First-principles data

BrCl2CsPb (P4/mbm, #127) was studied in MACE-MPA-0 (machine-learned potential), where its bulk modulus equals 17 GPa. Within PBEsol+DMFT, the Co2CrIr (001) surface (Cmcm, #63) (6.0 Å slab) is found to have a calculated energy band gap of 0.00 eV. the Al5NiPd4 (110) surface (P4/mmm, #123) (6.3 Å slab) was studied in r²SCAN+rVV10, where its specific surface energy equals 1.64 J/m2. The (010) surface of ZrTaC2 (Pmmn) (6.8 Å film) was studied in optB88-vdW, where its DOS near EF (about ±0.2 eV) equals 0.283 states/eV per atom. Within HSE06, a (001) film of IrNiO4 (about 10 Å thick (on the ordered crystal's own axes), with N for the outermost O) is found to have a maximum spin magnetic moment on a single atom of 1.210 μ_B. Sb incorporated on the Si sublattice in BaO8Si2U (Cmcm, #63) (substituted fraction x = 1/4) was studied in DSH, where its calculated highest occupied to lowest unoccupied eigenvalue gap equals 3.647 eV, its total magnetization of the cell equals 1 μ_B and its maximum spin magnetic moment on a single atom equals 0.317 μ_B. Within MACE-MPA-0+D3(BJ) (machine-learned potential), Ag2S2SeTeY2 (P1, #1) is found to have an E_f of -1.26 eV atom⁻¹. Within MS-PBEl, the neutral Cl vacancy in AgBr3ClRb2 (Amm2, #38) (28-atom host supercell) is found to have a DOS near EF (about ±0.4 eV) of 0.325 states/eV per atom.